DFT results

Formula	Symmetry	Method	Result
InBi₂Y₅S₁₂	#15	lattice dynamics at Γ (perturbation theory in HSE06, with r²SCAN's k-mesh correction)	lowest optical vibration at Γ 49 cm⁻¹; highest vibration at Γ, without the longitudinal shift 320 cm⁻¹
Ba8Sr8Ca7GdMo8O47N	P1	r2SCAN meta-GGA	lowest optical vibration at Γ 60 cm⁻¹